DFT-r2SCAN gives alpha-PtO₂ (space group P-3m1) a reciprocal of the direction-averaged inverse hole effective mass of 2.309 m_0.
SG4 predicts that PbMgSeTe (space group P63mc) has a reciprocal of the direction-averaged inverse hole effective mass of 0.592 m_0.